First-principles data

Calculations on Sr3SnSe4 [Cmmm, orthorhombic] with HSE06 hybrid DFT yield a calculated VBM–CBM gap of 2.48 eV.
Calculations on SrCaZn2Cl8 [I-4, tetragonal] with optB88-vdW yield a calculated VBM–CBM gap of 4.20 eV.
Calculations on Cs2AgAlCl6 [Fm-3m, cubic] (keeping the Cs2KAlCl6 lattice) with HSE06 hybrid DFT yield a calculated VBM–CBM gap of 3.70 eV.
Calculations on Ga5AlP6 [P31m, trigonal] with HSE06 hybrid DFT yield a calculated VBM–CBM gap of 2.23 eV.